Computed values

The (11-20) surface plane of α-GeTe [R3m, #160] (8.4 Å slab) was studied in r2SCAN, where its ionization potential (IP) equals 4.9 eV.
Within MACE-MPA-0 (machine-learned potential), InCdNb6 [Pm-3, #200] is found to have a θD from the mean sound velocity of 312.9 K.
Within revPBE+D3(BJ), Sn substituting for P in Al3PSb2 [Cm] (1 in 5) (remark: doubtful) is found to have a substitution energy of 2.1 eV.
GaAlIn4As6 [Cm, #8] was studied in r2SCAN, where its a-axis lattice constant equals 7.303 Å, its b equals 12.63 Å and its c-axis lattice parameter equals 7.303 Å.